CaCdSe2 (P-4m2) by r2SCAN+rVV10 → minimum energy separation to the next conduction band for states near the CBM 1.40 eV, m*e along the lightest axis 0.21 m_0, heaviest principal electron mass 0.26 m_0, energy separation between the CBM and the opposite-spin conduction band edge 0.00 eV, splitting between the lowest and next conduction bands at the conduction band minimum 1.45 eV, closest approach in energy of the top valence band to the next lower band around the VBM 0.00 eV